crystal; space group; case; theory; result
ZnO₁₋ₓSₓ (x = 0.077); F4̄3m, No. 216; random mixed crystal; r²SCAN; "average first-neighbour Zn–O interatomic distance 1.98 Å; average first-neighbour Zn–S interatomic distance 2.26 Å"
Y₃ScO₆; R3̄, No. 148; -; r²SCAN; heat of formation -3.9 eV/atom
Ho2Al; Pnma; (001) surface, ending in Ho over Al; r²SCAN; scalar surface stress ½ Tr f (positive if tensile) 0.6 N/m
Al₂Si₂O₇; C2/c, No. 15; H at an interstitial site, optimal growth conditions for forming the defect; r2SCAN with HSE06 band edges; defect formation energy with EF halfway between the VBM and CBM 1.34 eV